First-principles data

DFT-r2SCAN gives a (010) film of Mn2Rh3Ge (about 13 Å thick (on the ordered crystal's own axes)) a magnetic moment of 1.55 μB/atom. DFT (LDA) gives Ga₂Pu in Fd3̄m, no. 227 a magnetic moment of 1.81 μB/atom. DFT-HSE06 gives the (11-20) surface of Ta2NbVN4 in P-6m2 (5.8 Å film) (remark: doubtful) a magnetic moment of 0.00 μB/atom. DFT-HSE06 gives a (010) film of Co5Pt6Cu (about 11 Å thick ({110} on the underlying tetragonal axes), with Fe for the outermost Co) (remark: doubtful: the cells may be in different spin or electronic states, so their differences needn't come from the stated change) a magnetic moment of 1.35 μB/atom. DFT-PBEsol predicts that Fe3Ni2Pd3 in Cmmm has a magnetic moment of 1.36 μB/atom. SOGGA predicts that the (100) surface of FeRh2Sn in I4/mmm (4.1 Å film) has a magnetic moment of 1.01 μB/atom. HSE12s gives AlCr₂InSe₆ in Cm, no. 8 a magnetic moment of 0.60 μB/atom. AM05 gives MgRuO4 in I41/a a magnetic moment of 0.17 μB/atom. DFT-PBEsol gives Fe4Ga3Ge in P4/mmm a magnetic moment of 0.20 μB/atom. DFT-PBEsol gives a (101) slab of As₅Cu₄U₂ in I4/mmm, no. 139 (11.7 Å film) a magnetic moment of 0.34 μB/atom. DFT-HSE06 gives a (001) slab of Cu₆Ni₅Rh in P2/m, no. 10 (18.4 Å film) (remark: doubtful: the cells may be in different spin or electronic states, so their differences needn't come from the stated change) a magnetic moment of 0.37 μB/atom. PBEsol+SOC predicts that a (101)-oriented slab of IrNb (about 9 Å thick, with V for the outermost Nb) has a magnetic moment of 0.24 μB/atom. MGGAC predicts that terbium diboride in P6/mmm, no. 191 has a magnetic moment of 2.14 μB/atom. DFT-PBEsol gives I₉Ni₂Pt in P3, no. 143 a magnetic moment of 0.06 μB/atom. HISS predicts that a (110) slab of Cl₆HgK₂Mn in P1̄, no. 2 (3.6 Å film) (remark: not the ground state) has a magnetic moment of 0.50 μB/atom. vdW-DF2 gives AgAuCu2F12 in C2 a magnetic moment of 0.00 μB/atom. rVV10 gives Co₂NbTe₃ in P2₁/m, no. 11 a magnetic moment of 0.34 μB/atom. DFT (LDA) predicts that As₂MnY₆ in P6̄2m, no. 189 has a magnetic moment of 0.03 μB/atom. DFT-r2SCAN predicts that the (11-20) surface of Mn2AuN in R-3m (8.6 Å film) has a magnetic moment of 1.51 μB/atom. optPBE-vdW predicts that GdNaSe₂ in R3̄m, no. 166 has a magnetic moment of 1.75 μB/atom. DFT-r2SCAN predicts that Cs₄IrS₄ in C2/m, no. 12 (remark: not the ground state) has a magnetic moment of 0.33 μB/atom. WC predicts that Co₃Rh₂ in I4/mmm, no. 139 has a magnetic moment of 1.04 μB/atom. DFT-PBEsol predicts that a (010) slab of FeN₆Ti₅ in C2/m, no. 12 (13.4 Å film) (remark: not the ground state) has a magnetic moment of 0.29 μB/atom. DFT-PBEsol predicts that Y3RhO7 in C2221 has a magnetic moment of 0.18 μB/atom. DFT-r2SCAN predicts that a (001)-oriented slab of Fe₄Zn₃ (about 10 Å thick ({100} on the underlying cubic axes)) has a magnetic moment of 1.42 μB/atom. DFT-PBEsol gives the (100) surface of Ti2VO4 in Fdd2 (11.8 Å film) a magnetic moment of 0.20 μB/atom. HISS predicts that a (101̄0) slab of F₆NiPb in R3̄, no. 148 (6.0 Å film) has a magnetic moment of 0.25 μB/atom. r2SCAN+rVV10 gives a nanosheet of Br₆GeMn₂ in C2/m, no. 12 (2 layers) a magnetic moment of 1.11 μB/atom. DFT-r2SCAN gives a sheet of CrPO5 in P4/n (2 layers) a magnetic moment of 0.14 μB/atom. DFT-HSE06 gives a (100) slab of Ni₄Pt₅ in C2/m, no. 12 (8.0 Å film) a magnetic moment of 0.72 μB/atom. DFT (LDA) predicts that a nanosheet of GeMnSe₄ in P2/m, no. 10 (2 layers) has a magnetic moment of 0.45 μB/atom. DFT-PBEsol predicts that a (100)-oriented slab of Ir₈Rh (about 8 Å thick ({110} on the underlying cubic axes), with Ni for the outermost Ir) has a magnetic moment of 0.20 μB/atom.